Calculated properties

Q: What does harmonic transition-state theory on optB88-vdW//rev-vdW-DF2 give for the reaction MoCl5* + B* → MoCl4* + BCl* on Mo(110) precovered with 23.2 B per nm² (1.12 nm² cell) (remark: the same calculation in rev-vdW-DF2 missed its lab check on clean surfaces' barriers; an adsorbed state may be short-lived; the barrier may be too low, as DFT didn't follow the whole path; DFT didn't follow the whole path)?
A: The log10 kb (s⁻¹ per site, unit coverages) at 300 °C is -14.1.

Task: estimate the harmonic transition-state theory on RPBE//rev-vdW-DF2 result for Si2H6(ads) → 2 SiH3(ads) on Ru(0001) with 5.9 preadsorbed O atoms per nm² (lateral cell area: 1.02 nm²).
Answer: log10 kb (s⁻¹ per site, unit coverages) at 300 °C 7.3 and log10(reaction probability per collision from the gas) at 300 °C, site blocking by the layer ignored 0.0